{"compound": "perovskite CaTiO3:Ce (1 Ce_Ti per 8 f.u.)", "system": "stress-free, space group P1", "method": "r²SCAN+rVV10", "remark": "not checked against measurements", "share of O in the valence band edge": 0.88, "share of Ce in the valence band edge": 0.07, "share of Ce in the conduction band edge": 0.98}